Calculated properties

Q: What does CCSD(T)//ωB97X-D3(BJ) give for the gas-phase dissociative ionization e⁻ + RuEt(CO) → RuEt + CO⁺ + 2 e⁻ (remark: not checked against measurements; a species has a lower, rearranged form)?
A: The thermochemical threshold E_th(0 K) is 16.38 eV.